Simulation summary

When a neutral Mo-on-Te antisite in NbMoSe2Te2 [P-6m2] (24-atom cell, from the pure elements) is calculated with rev-vdW-DF2, the ΔE<sub>f</sub> is 3.4 eV.
We ran SevenNet-0 (machine-learned potential) on neutral V<sub>Al</sub> in Al<sub>4</sub>Au<sub>8</sub>Ca [C2/m] (26 atoms per supercell, pure elements as reference) and found that its ΔE<sub>f</sub> is 1.0 eV.
We ran SevenNet-0+D3(BJ) (machine-learned potential) on neutral V<sub>Se</sub> (site 1 of 3) in Ga<sub>4</sub>Se<sub>3</sub>S [P-6m2] (48 atoms per supercell, pure elements as reference) and found that its ΔE<sub>f</sub> is 2.3 eV.
When neutral V<sub>O</sub> (site 4 of 4) in barium indate [Pmm2] (36 atoms per supercell, pure elements as reference) is calculated with DFT (r2SCAN), the ΔE<sub>f</sub> is 2.9 eV.
We ran DFT (r2SCAN) on neutral H<sub>i</sub> in In<sub>5</sub>AgY<sub>3</sub> [P31m] (27 atoms per supercell, pure elements as reference) and found that its ΔE<sub>f</sub> is 0.0 eV.
We ran WC on a neutral W vacancy (next to 1 Ge and 9 Si) in VW4Ge2Si8 [Fmm2] (45-atom cell, from the pure elements) (remark: doubtful: it includes the strain energy of another functional's geometry) and found that its ΔE<sub>f</sub> is 3.3 eV.
We ran DFT (r2SCAN) on neutral antisite S on the Te sublattice (site 3 of 6) in Cd8SSeTe6 [No. 160] (48-atom simulation cell, with respect to the elemental phases) and found that its ΔE<sub>f</sub> is -0.4 eV.
We ran DFT-PBEsol on neutral Vac<sub>V</sub> (site 1 of 3) in FeMoV<sub>6</sub> [P4/mmm] (32 atoms per supercell, pure elements as reference) and found that its ΔE<sub>f</sub> is 2.2 eV.
We ran PET-OMAD-S (machine-learned potential) on a neutral Pt vacancy (next to 4 Ge) in NbPtGe [P21/m] (36-atom cell, from the pure elements) and found that its ΔE<sub>f</sub> is 1.1 eV.
When neutral Vac<sub>Hf</sub> (14-fold site) in VHf<sub>6</sub>Sb<sub>2</sub> [P31m] (27 atoms per supercell, pure elements as reference) is calculated with optB88-vdW (remark: doubtful: it includes the strain energy of another functional's geometry), the ΔE<sub>f</sub> is 0.9 eV.
We ran MACE-MPA-0 (machine-learned potential) on neutral V<sub>Hf</sub> (site 1 of 2) in TiNb<sub>2</sub>Hf<sub>2</sub>C<sub>5</sub> [R3m] (40 atoms per supercell, pure elements as reference) and found that its ΔE<sub>f</sub> is 6.8 eV.
When neutral La<sub>Co</sub> in CoRuLaB<sub>2</sub> [I-4m2] (25 atoms per supercell, pure elements as reference) is calculated with hybrid DFT (HSE06) (remark: doubtful: it includes the strain energy of another functional's geometry), the ΔE<sub>f</sub> is 5.4 eV.
When neutral V<sub>In</sub> (6-fold site) in In<sub>4</sub>ZnCdO<sub>8</sub> [R3m] (28 atoms per supercell, pure elements as reference) is calculated with SevenNet-0 (machine-learned potential), the ΔE<sub>f</sub> is 7.8 eV.
We ran r2SCAN+SOC on neutral V<sub>La</sub> (14-fold site) in AgLa<sub>6</sub>Mg<sub>5</sub> [Cmmm] (36 atoms per supercell, pure elements as reference) (remark: doubtful: it includes the strain energy of another functional's geometry) and found that its ΔE<sub>f</sub> is 1.9 eV.
When neutral V<sub>Rb</sub> in MnRbAs [P4/nmm] (24 atoms per supercell, pure elements as reference) is calculated with DFT-PBEsol, the ΔE<sub>f</sub> is 1.1 eV.
We ran DFT-PBEsol on neutral V<sub>H</sub> in CoBaKH<sub>6</sub> [F-43m] (36 atoms per supercell, pure elements as reference) and found that its ΔE<sub>f</sub> is 1.4 eV.
We ran DFT-PBEsol on neutral V<sub>P</sub> (site 3 of 4) in InAu<sub>4</sub>P<sub>10</sub> [R3m] (30 atoms per supercell, pure elements as reference) and found that its ΔE<sub>f</sub> is 1.5 eV.
When neutral V<sub>Sr</sub> in Ni<sub>2</sub>SrSi<sub>2</sub> [I4/mmm] (25 atoms per supercell, pure elements as reference) is calculated with r2SCAN+rVV10, the ΔE<sub>f</sub> is 3.8 eV.
We ran DFT-PBEsol on neutral Ge<sub>i</sub> in PtIr<sub>3</sub>Ge<sub>4</sub> [Pm] (32 atoms per supercell, pure elements as reference) and found that its ΔE<sub>f</sub> is 2.9 eV.
We ran hybrid DFT (HSE06) on neutral V<sub>Ga</sub> in Bi<sub>2</sub>AlGa [R3m] (28 atoms per supercell, pure elements as reference) (remark: doubtful: it includes the strain energy of another functional's geometry) and found that its ΔE<sub>f</sub> is 2.0 eV.
When neutral As<sub>Sb</sub> (3-fold site) in a sheet of Sb<sub>3</sub>AsS<sub>6</sub> (40 atoms per supercell, pure elements as reference) is calculated with hybrid DFT (HSE06) (remark: doubtful: it includes the strain energy of another functional's geometry), the ΔE<sub>f</sub> is 0.3 eV.
We ran hybrid DFT (HSE06) on neutral V<sub>Sb</sub> (site 2 of 2) in Al<sub>5</sub>Sb<sub>3</sub>Te<sub>3</sub> [Pmm2] (44 atoms per supercell, pure elements as reference) (remark: doubtful: it includes the strain energy of another functional's geometry) and found that its ΔE<sub>f</sub> is 3.9 eV.
When a neutral Sn interstitial in AuCu6Sn5 [P-6m2] (36-atom cell, from the pure elements) is calculated with r2SCAN+rVV10, the ΔE<sub>f</sub> is 0.0 eV.
When a neutral Ar interstitial in Mg2Pt6B [P4/mmm] (36-atom cell, from the pure elements) is calculated with r2SCAN+SOC, the ΔE<sub>f</sub> is 6.3 eV.